[rSCAN] GeIn2S2Te2, ultrathin sheet, lattice parameters set to GeBi2S2Te2 values: calculated band gap = 0.0 eV
[r2SCAN] zinc-blende AlP: effective mass of electrons = 0.32 m₀
[PBEsol] Cu2SnWO6 (space group R-3) (remark: doubtful): reciprocal of the direction-averaged inverse hole effective mass = 4.083 m₀
[PBE] Ta3Nb3Ru2C4 (space group P-3m1), uniaxial [1-100] strain of -2%: avg. transverse strain ε_T = 0.522 %
[PBE] Pd5CuSn6 (space group P-3m1), lattice parameters set to Au5CuSn6 values: electronic DOS in a window of about ±0.4 eV centered on the Fermi energy = 0.537 states/eV per atom
[HSE03] PbHgSe2, ultrathin sheet, biaxial strain ε_∥ = -0.75%: calculated E_g^dir = 0.948 eV
[GFN1-xTB (tight binding)] Ga5P2As2Sb (space group R3m), (0001) biaxial strain, ε = +1.5%: average volume per atom = 25 Å3/atom
[r2SCAN] Tl2NiZrTe4 (space group I-42m) (remark: doubtful): average volume per atom = 32 Å3/atom
[RPBE] RbAu (space group Pm-3m), (001) biaxial strain, ε = +2.25%: elastic strain energy = 2.534 meV per atom, mean in-plane normal stress in the tension-positive convention = 0.437 GPa
[PBEsol] Fe3CoPdNi (space group Amm2), +0.75% uniaxial strain along [001]: average volume per atom = 12 Å3/atom
[RPBE+SOC] MoReS6 (space group P4/m), pressurized to 6 GPa: electronic DOS in a window of about ±0.2 eV centered on the Fermi energy = 0.339 states/eV per atom
[SevenNet-l3i5 (machine-learned potential)] Rh3Cu3Sn2 (space group R-3m): min. optical phonon freq. at Γ (imag. as negative) = 37.23 cm-1